Computed values

1L BiOI on a PtTe electrode by r2SCAN+rVV10 with HSE06 band edges (remark: this method failed a lab check: a barrier's change between two contacts, against spectra) → p-type Schottky barrier 2.081 eV
BiOI/WSi2N4 vdW heterojunction by r2SCAN+rVV10 → interlayer adhesion energy 15.59 meV/Å², vertical distance between the layers 3.521 Å, dipole-induced potential step at the interface 0.054 eV
AlF3(01−12)/Cr(110) interface by r2SCAN+rVV10 with HSE06 band edges → n-type Schottky barrier 2.97 eV
Nb3Ge/Ge(111) interface by r2SCAN with HSE06 band edges → n-type Schottky barrier 0.25 eV, p-type Schottky barrier 0.40 eV
orthorhombic BaI2(001)/rhombohedral Ga2O3(10-11) stack by r2SCAN+rVV10 → ideal work of separation 0.67 J/m², minimum interfacial distance 2.75 Å, interfacial dipole shift -0.44 eV
film of cubic NaF(100) on cubic PbS(100) by r2SCAN+rVV10 with HSE06 band edges → valence band lineup (NaF measured from PbS) -4.37 eV
antifluorite Na2Te(111)/fluorite CaF2(111) stack by r2SCAN+rVV10 → ideal work of separation 0.25 J/m², minimum interfacial distance 2.28 Å, interfacial dipole shift 0.02 eV
Er3Si5/Si(100) interface, with S segregated at the interface by r²SCAN → interfacial energy γ 0.57 J/m²
Pmmn TaNi3(010) on P63mc CdS(10-10) by r2SCAN+rVV10 (remark: this method failed a lab check: work of separation) → ideal work of separation 2.06 J/m²
double-layer PbBi2Te2S2 by r2SCAN+rVV10 → interfacial normal stiffness 32.0 GPa/nm, interlayer shear stiffness 13.5 GPa/nm, spacing between the closest atomic planes of the two layers 3.170 Å
Pm-3m MgAu(110) on Amm2 KNbO3(010) by r2SCAN+rVV10 with HSE06 band edges (remark: this method failed a lab check: a barrier's change between two metals on one substrate) → n-type Schottky barrier -0.25 eV, p-type Schottky barrier 3.54 eV
rhombohedral PdCoO2(01-12) contact to cubic ScF3(110) by r2SCAN+rVV10 with HSE06 band edges (remark: this method failed a lab check: a barrier's change between two metals on one substrate) → n-type Schottky barrier 3.20 eV, p-type Schottky barrier 5.59 eV